When the aqueous cleavage of the Si-C bond of Si(OH)3-CH2Si(OH)3 (a cluster model of SiC or SiCO) by water (3 further explicit waters, in pure water, an alternative to the lowest path found, direct path with no adduct) is calculated with ωB97M-V/C-PCM//B3LYP-D4 (remark: this method missed its lab check), the Gibbs energy barrier at 25 °C (largest rise from the reactants or any minimum reached first) is 185.4 kJ/mol.
We ran DD-r2SCAN on the Ga-Li pair (Ga_As–Li_i) in gallium(III) arsenide (in its lowest form at each charge) and found that its lowest principal value of the elastic dipole (positive if it expands the crystal) (charge -1, Fermi level at the valence band top) is 4.6 eV, its middle principal value of the elastic dipole (positive if it expands the crystal) (charge -1, Fermi level at the valence band top) is 4.6 eV and its highest principal value of the elastic dipole (positive if it expands the crystal) (charge -1, Fermi level at the valence band top) is 6.4 eV.
We ran PBEsol on HSE06 geometries on the Li-Sc pair (Li_Ga–Sc_Ga) in gallium(III) nitride (charge -1, spin 1/2, about C1 symmetry, nucleus: Ga with 4 N at 1.92 to 1.95 Å, 1.95 Å from the atom with the most spin) and found that its quadrupole coupling eQVzz/h of ⁶⁹Ga is 9.25 MHz and its net spin on the atom (in its Voronoi cell) is 0.000 electrons.
When a Zn atom (neighbours O at 1.97, 1.98 and 2.00 Å; nearest metal Zn at 2.81 Å; 1.9 Å from the defect) at an O vacancy with one H 2.0 Å away (charge 0; as H on metal; the missing O was bonded to 4 Zn; the metals nearest to the vacant site are Zn at 1.9 Å, Zn at 1.9 Å, Zn at 2.3 Å, Zn at 2.4 Å and Zn at 3.4 Å) in non-crystalline In-Zn oxide of metal composition In:Zn = 1:5 is calculated with HSE06 on r2SCAN geometries (remark: a learned potential made the glass; it may ionize in a larger cell; this form is never the stable one in HSE06), the net s spin on the atom (in its PAW sphere) is 0.050 electrons, the net p spin on the atom (in its PAW sphere) is 0.044 electrons and the net d spin on the atom (in its PAW sphere) is 0.004 electrons.
We ran rev-vdW-DF2 on an ordered monolayer of the phosphonic acid C6H2F5O3P (R-PO(OH)2 → RPO3H* + ½ H2, R = pentafluorophenyl) on unmodified NiAl (110) surface (3.46 molecules per nm², 2 per cell) and found that its mean number of bonds to the surface is 2 per molecule and its mean bond length from the molecule's O to the surface's Al is 1.93 Å.
We ran rev-vdW-DF2 on Zr(CH3O)(MeCp)2 adsorbed on Al-terminated D023-ZrAl3(110) (remark: some starts fell apart, so it may be short-lived) and found that its net Bader charge on the adsorbate is -0.22 e, its work function change on adsorption (one adsorbate per 2.45 nm²) is -0.64 eV and its highest harmonic wavenumber of the adsorbate is 3149 cm-1.
We ran r²SCAN on interstitial H near the interface of amorphous Al2O3 on amorphous SiO2 (4.3 Å into the amorphous SiO2 from interface 2, bonded to 1 O at charge +1, bonded to 1 Si at charge -1) (remark: one site in one model; its depth differs with its charge; the same calculation in HSE06 missed its lab check) and found that its transition level above valence band of amorphous Al2O3 (+1/-1) is 3.18 eV.
We ran HSE06 on r2SCAN geometries on an extra nickel atom in fluorosilicate glass (SiOF) with F content of 7% (charge 0, mean over cells' lowest sites) (remark: not checked against measurements; the glass is a bond-switching model) and found that its solution energy (against a free Ni atom) is -0.33 eV.
When an N atom (bonded to 2 C and W, and to Al of the surface) of intact adsorbed W(NtBu)2(NMe2)2 on OH-terminated amorphous Al2O3 (7.2 OH nm⁻²) (coverage 0.45 per nm²) is calculated with r2SCAN+rVV10 (remark: one small patch, and a learned potential made the glass; the surface is metastable, as it has a lower form; at best metastable, as a reacted form is lower), the shortest bond length N-C is 1.47 Å, the longest bond length N-C is 1.48 Å, the bond length N-W is 2.22 Å, the bond length N-Al (to the surface) is 1.98 Å and the height above the adsorbate-free surface's top heavy atom is 0.1 Å.
When gaseous Ni(OH)(dmap) (name: (1-dimethylamino-2-propoxo)(hydroxo)nickel) is calculated with binary-encounter-Bethe (BEB) theory on Hartree-Fock orbitals with an ωB97M-V threshold (remark: not checked against measurements; its ionization threshold is unsure), the electron-impact ionization rate coefficient (Maxwellian electrons, kT = 2 eV) is 2.9e-16 m³/s, the electron-impact ionization rate coefficient (Maxwellian electrons, kT = 3 eV) is 2.6e-15 m³/s, the electron-impact ionization rate coefficient (Maxwellian electrons, kT = 5 eV) is 1.9e-14 m³/s and the electron-impact ionization rate coefficient (Maxwellian electrons, kT = 10 eV) is 1.1e-13 m³/s.
When a free-standing (111) slab of polar orthorhombic (Pca21) HfO2 with 6 cation layers (polar axis c, 1×2 cell, with 2 × (OH⁻ added on the positive face and H⁺ added on the negative face), doped with 1 Si for Hf per 90 Å² cell, dopants in the outermost cation layer at the polarization's positive face) is calculated with one-shot HSE06 on r2SCAN+rVV10 orbitals and geometries (remark: not checked against measurements), the solution energy (taking up α-cristobalite and giving off monoclinic HfO2) is 0.626 eV per Si.
We ran RPBE on a 6-atom Zn cluster on bare ZrN(100) (lowest form found, unreacted with the surface) (remark: the same calculation in r2SCAN+rVV10 missed its lab check; a larger cell may hold a lower, longer shape; the program warned about an electronic state; the flat form isn't level) and found that its energy to detach one atom as an isolated adatom is 0.46 eV.
We ran DD-PBE0 on HSE06 geometries on the Cl-Ti pair (Cl_C–Ti_Si) in 4H-carborundum (4H polytype, charge -1, spin 1, on the quasi-cubic site of C and the quasi-cubic site of Si, about Cs symmetry, nucleus: C with 4 Si at 1.87 to 1.89 Å, 4.04 Å from the atom with the most spin, mean of 2 alike) and found that its isotropic ¹³C hyperfine coupling a is 8.80 MHz, its axial ¹³C hyperfine coupling b (A∥ = a + 2b) is 0.46 MHz and its net spin on the atom (in its Voronoi cell) is 0.011 electrons.
We ran r2SCAN ΔSCF on HSE06 geometries on a Si atom (bonded to 3 C at 1.87 to 2.01 Å; 1.8 Å from the defect's centre; 3.5 Å into the 4H-SiC from the interface at the Si face (0001) of 4H-SiC) at a C vacancy (charge 0; 3.8 Å into the 4H-SiC from the interface at the Si face (0001) of 4H-SiC) in a stack of SiO2 on the polar faces of 4H-SiC (remark: atoms' shifts narrowly missed their lab check; one small model of the interface; the frozen core made Si's shifts 12% too large in test molecules) and found that its core-level Si 2p binding-energy shift (relative to the mean line inside the 4H-SiC without the defect) is -0.14 eV.
We ran PBE0-D3(BJ)//ωB97X-D3(BJ) on the gas-phase dissociative ionization e⁻ + SeCl(NEt2) → Se(NEt2)⁺ + Cl + 2 e⁻ (remark: not checked against measurements) and found that its thermochemical threshold energy at 0 K is 10.09 eV.
We ran r²SCAN on the O interstitial (O_i) in titanium silicocarbide [P63/mmc] (another low site, O next to 3 Si and 2 Ti, 1.77 Å from the nearest ideal Si site) and found that its vibrational energy ħω of O in the fixed host (lowest of three modes) is 35 meV, its vibrational energy ħω of O in the fixed host (middle of three modes) is 35 meV and its vibrational energy ħω of O in the fixed host (highest of three modes) is 64 meV.
When gaseous MgCp(SMe) (name: (cyclopentadienyl)(methanethiolato)magnesium) is calculated with binary-encounter-Bethe (BEB) theory on G0W0 levels//ωB97X-D3(BJ) (remark: not checked against measurements), the total electron-impact ionization cross section at 70 eV is 22.1 Å², the total electron-impact ionization cross section at 100 eV is 21.0 Å², the total electron-impact ionization cross section at 200 eV is 16.0 Å², the total electron-impact ionization cross section at 500 eV is 9.12 Å² and the total electron-impact ionization cross section at 1000 eV is 5.46 Å².
When the Nb-S pair (Nb_Hf–S_O) in monoclinic hafnium dioxide (charge -1, spin 1, on the O site with 3 Hf at a mean 2.08 Å, about C1 symmetry, nucleus: O with 3 Hf at 2.12 to 2.23 Å and 1 Nb at 2.17 Å, 2.17 Å from the atom with the most spin) is calculated with HSE06 (remark: the sign means little, as η is near 1), the quadrupole coupling eQVzz/h of ¹⁷O is -0.52 MHz and the field-gradient asymmetry η is 0.91.
When amorphous AlN with one added Sb atom (Fermi level at mid-gap) is calculated with DD-PBE0 on r2SCAN geometries (remark: not checked against measurements; a learned potential made the glass), the most stable charge state is 1 e.
We ran optB88-vdW//rev-vdW-DF2 on AlH3(N(CH3)3) adsorbed on Mo(110) precovered with 5.3 I per nm² (1.12 nm² cell) (remark: the same calculation in rev-vdW-DF2 missed its lab check on clean surfaces; it may split as it lands; an adsorbed state may be short-lived) and found that its change in adsorption energy from the clean surface (positive if weaker) is 1.03 eV.
We ran r2SCAN-D4/SMD//B3LYP-D4 on the HO2⁻-mediated cleavage of the Si-N bond of the silicon nitride cluster model Si(OH)2F-NHSiH3 in water, the O-O bond of HO2⁻ staying intact (3 further explicit waters, etchant at 1 mol/L, associative path) (remark: this method missed its lab check; ωB97M-V's Si-N barriers are far below those from measured etch rates) and found that its Gibbs energy barrier at 25 °C (largest rise from the reactants or any minimum reached first) is 33.1 kJ/mol and its log10 of the Eyring rate per bond in s⁻¹ (25 °C, 1 mol/L of etchant) is 7.0.
When gaseous GaMe2(CH2tBu) (name: dimethyl(neopentyl)gallium) is calculated with G0W0@ωB97X-D3(BJ)//ωB97X-D3(BJ) (remark: not checked against measurements), the binding energy of occupied level 2 (counted from the highest, with levels of like energy grouped) is 9.7 eV, the binding energy of occupied level 3 (counted from the highest, with levels of like energy grouped) is 11.4 eV, the binding energy of occupied level 4 (counted from the highest, with levels of like energy grouped) is 11.9 eV, the binding energy of occupied level 5 (counted from the highest, with levels of like energy grouped) is 12.9 eV, the binding energy of occupied level 6 (counted from the highest, with levels of like energy grouped) is 13.2 eV and the binding energy of occupied level 7 (counted from the highest, with levels of like energy grouped) is 13.6 eV.
When gaseous Hf(NMe2)3(SMe) (name: tris(dimethylamido)(methanethiolato)hafnium) is calculated with ωB97M-V//ωB97X-D3(BJ), the N 2p share of the orbital emptied by vertical ionization is 56 %, the S 3p share of the orbital emptied by vertical ionization is 19 %, the H 1s share of the orbital emptied by vertical ionization is 15 %, the Hf 5d share of the orbital emptied by vertical ionization is 5 % and the root-mean-square radius of the orbital emptied by vertical ionization is 2.2 Å.
When a C atom occupying an O lattice site (C_O) in magnesia (net spin 3 μB at charge +1 and 2 μB at charge 0) is calculated with HISS (remark: the carrier changes its orbital on the way; from an extrapolated curve; such barriers missed their lab check, and real ones can be far lower), the classical capture barrier from the configuration-coordinate curves (electron capture at charge +1) is 2.11 eV.
When the band of the C-H stretch of CH bonded to two C, Ir and Pt (mixed with the symmetric C-H stretch of CH3 bonded to Pt; one mode per cell) at the reacting site after the step Pt(MeCp)Me3 → C9H15Pt* + H* (Pt(MeCp)Me3 dissociates at a C-H bond of the ring's methyl) on Ir(111), with a quarter layer of O in fcc hollows (2×2) (1.0 nm² cell) is calculated with r2SCAN+rVV10 (remark: the product may have lower forms), the mean length of the stretching bonds is 1.098 Å, the Cartesian force constant between the bond's two atoms (along the bond) is 28.6 eV/Å² and the share of the named motion in the band is 67 %.
We ran r2SCAN with semicore states on a Ga atom (bonded to 4 O at 1.82 to 1.86 Å) (the 3rd highest in coupling of 3 such) in a-InGaZnO4 obtained at a quenching rate of 3 K ps⁻¹ (defect-free, quenched sample 6) (remark: such values missed their lab check; a learned potential made the glass) and found that its quadrupole coupling C_Q of ⁷¹Ga is -9.1 MHz.
When an O atom (bonded to 2 In, 1 Ga and 1 Zn; 2.67 Å from the defect) at interstitial H (charge -1; as a hydroxyl; nearest metals Ga at 2.1 Å, Ga at 2.3 Å, In at 2.4 Å, Zn at 2.7 Å and Zn at 3.2 Å) in In-Ga-Zn oxide (amorphous, 2:3:1 metal atomic ratio) is calculated with HSE06 on r2SCAN geometries (remark: such values missed their lab check; a learned potential made the glass; the structure isn't a minimum in HSE06; metals trap two of the electrons, and in HSE06 such forms are almost never as stable as charge +1), the quadrupole coupling C_Q of ¹⁷O is 3.59 MHz.
We ran HSE06 ΔSCF on r2SCAN geometries on a Zn atom (neighbours O at 1.99, 2.05, 2.06 and 2.07 Å; H at 1.82 Å; nearest metal Zn at 2.89 Å; 1.82 Å from the defect) at interstitial H (charge -1; as H on metal; nearest metals Zn at 1.8 Å, In at 2.0 Å, Zn at 2.8 Å, Zn at 3.0 Å and In at 3.0 Å) in amorphous In-Zn oxide (In:Zn = 1:2) (remark: not checked against measurements; a learned potential made the glass; usually not the lowest form at this charge; without the cell's charged background, about 0.2 eV higher per unit of positive charge) and found that its core-level Zn 2p binding-energy shift (relative to its element's mean in the defect-free film) is -0.29 eV.
When the complex between the products CoI(CO)3 and CH3CHCH2 of the gas-phase Co(CH2CHCH2)(CO)3 + HI protolysis (singlet) is calculated with r2SCAN-D4//ωB97X-D3(BJ) (remark: not checked against measurements), the enthalpy at 298 K relative to the separated reactants is -82.5 kJ/mol.
When the attack of water that breaks the Si–Si bond of the SiGe cluster model Si(OH)3-Si(SiH3)(GeH3)2 in the aqueous phase (3 further explicit waters, in pure water, associative path) is calculated with ωB97M-V/SMD//B3LYP-D4 (remark: this method missed its lab check), the Gibbs energy of the reactant complex relative to the separated reactants (25 °C) is 5.0 kJ/mol, the Gibbs energy of the first transition state relative to the separated reactants (Si-O forms, 25 °C) is 54.6 kJ/mol, the Gibbs energy of the first intermediate relative to the separated reactants (adduct, 25 °C) is 46.7 kJ/mol, the Gibbs energy of the second transition state relative to the separated reactants (Si-Si breaks and H transfer, 25 °C) is 83.9 kJ/mol, the Gibbs energy of the second intermediate relative to the separated reactants (with the bond broken and a new group on the center, 25 °C) is 45.9 kJ/mol and the Gibbs energy of the product complex relative to the separated reactants (25 °C) is -87.1 kJ/mol.
We ran PBEsol on migration of the Pt_Ag–V_Ag pair in elemental silver (path: the lowest for long-range travel) (remark: a rival form or path lies close; this method missed its lab check) and found that its migration volume (positive if pressure raises the barrier) is 2.8 Å³, its slope of the migration barrier with tensile biaxial strain in the (111) plane (minimum over orientations) is -32 meV/%, its slope of the migration barrier with tensile biaxial strain in the (111) plane (maximum over orientations) is -16 meV/%, its slope of the migration barrier with tensile strain under uniaxial stress along [100] (minimum over orientations) is -71 meV/% and its slope of the migration barrier with tensile strain under uniaxial stress along [100] (maximum over orientations) is 31 meV/%.
We ran RPBE//rev-vdW-DF2 on the surface reaction MoF5_ad → MoF4_ad + F_ad on Si-terminated MoSi2(112) (tetragonal phase) in the presence of 19.4 coadsorbed Mo per nm² (1.24 nm² cell) (remark: the surface itself rearranges; an adsorbed state may be short-lived; it may split as it lands; the barrier may be far too high, as the top wasn't joined to the reactant; no saddle, as the path falls straight to the products; further bonds break past the saddle) and found that its energy of the proposed path's top above the adsorbed reactant is 0.70 eV.